DFT results

Crystal  Space group  Functional  Electron effective mass m* [m0]
Sb2S3  C2/m  rev-vdW-DF2  0.24